CdSiN2 (I-42d, No. 122); TPSS; mean atomic volume: 12 Å³/atom
TaHf3C4 (P4/mmm, No. 123); DFT (PBEsol); bulk resistivity at room temperature: 16 uOhm cm
double perovskite CoFeLa2O6 (R-3, No. 148); HSE06 hybrid DFT (remark: doubtful); m_e*: 0.96 m_0
In5P4Sb (Cm, No. 8), +3% strain along [100], no Poisson relaxation; DFT (PBEsol); min. optical phonon freq. at Γ (imag. as negative): 42.14 cm^-1
Cu4Cs4Te3Se (Cm, No. 8); HSE06 hybrid DFT; average bond length from Se to its 2 closest atoms: 2.284 Å; average bond length from Te to its 2 closest atoms: 2.457 Å
InSbTeSSe (Pm); sX-LDA; theoretical E_gap: 0.6 eV
Sr4SbTe2Cl (I4/mmm, No. 139), biaxially strained by -1.2% in the (100) plane; SevenNet-0+D3(BJ) (machine-learned potential); mean atomic volume: 35 Å³/atom
TiAg2CaS4 (I-4, No. 82); MACE-MPA-0 (machine-learned potential); ΔE_f: -1.0 eV/atom
Rh3AsP (I2_12_12_1, No. 24), biaxially strained by +1.6% in the (100) plane; r2SCAN meta-GGA; density of electronic states g(E) within roughly 0.2 eV on either side of the Fermi level: 0.474 states/eV per atom; E_strain: 7.209 meV atom⁻¹; average in-plane stress (tensile positive): 4.830 GPa
Pb3Sn2S4Se (R3m), +1.6% biaxial strain in the (0001) plane, other dimensions held; HISS; theoretical smallest direct gap: 0.681 eV
Bi3S3O2 (I4/mmm, No. 139), -3% uniaxial deformation along [100]; r2SCAN+D3(BJ) (remark: without LO-TO splitting); highest-frequency Γ mode without LO–TO splitting: 534 cm^-1
InCu4Ca (F-43m, No. 216); mBEEF; theoretical E_gap: 0.0 eV